Computed values

Compound; System; Functional; Remark; Result
Mo(cyclo[C(CH2)CHCHCHCHCH])(PhMe) adsorbed on Mo(110) precovered with 9.1 O per nm²; 1.75 nm² cell; optB88-vdW//rev-vdW-DF2; "the same calculation in rev-vdW-DF2 missed its lab check on clean surfaces; an adsorbate's ring lies on the surface, and has nearly left its metal; it binds differently on the clean surface"; weakening of adsorption relative to the clean surface (positive if weaker) 1.96 eV
gaseous SiEtF2; name: ethyldifluorosilicon; G0W0@ωB97X-D3(BJ)//ωB97X-D3(BJ); not checked against measurements; "binding energy of occupied level 13, counted from the highest, with levels of like energy grouped 19.0 eV; binding energy of occupied level 14, counted from the highest, with levels of like energy grouped 21.2 eV; binding energy of occupied level 15, counted from the highest, with levels of like energy grouped 24.8 eV; binding energy of occupied level 16, counted from the highest, with levels of like energy grouped 37.0 eV; binding energy of occupied level 17, counted from the highest, with levels of like energy grouped 37.5 eV"